Compound; Space group; Method; Remark; Result
Mg5Pd2Zn5; No. 71; r2SCAN; metallic, and in good metals electrons carry most of the heat; "ratio of bulk modulus to shear modulus 2.17; longitudinal sound velocity vL 4.77 km s⁻¹; transverse sound velocity 2.55 km s⁻¹; vm 2.85 km s⁻¹; θD 328 K; κL,min 0.82 W/m-K"
MgPd5Al2; No. 55; r2SCAN; -; "magnitude of the Al quadrupole coupling constant 2.27 MHz; highest Al NQR frequency 0.671 MHz"
Sc8Ge3SbTe4; No. 166; r2SCAN; -; "reflectance at a wavelength of 450 nm 38 %; reflectance at a wavelength of 550 nm 39 %; reflectance at a wavelength of 633 nm 45 %; reflectance at a wavelength of 650 nm 46 %"
BaMg9Zn3; C2/m; r2SCAN; -; "Re εr at 633 nm wavelength -24; imaginary part of the dielectric function at 633 nm 19"